Within HSE03, TiCuAl4 (P3m1) is found to have a theoretical bandgap of 0.00 eV.